First-principles data

TlBi2 in P6/mmm, (11-20) surface
functional: r2SCAN+rVV10
E_vac − E_F: 3.88 eV

monoclinic Ba₂Sr₃O(O₂)₄ in C2/m
functional: r2SCAN
rigidity modulus: 45 GPa
E: 114 GPa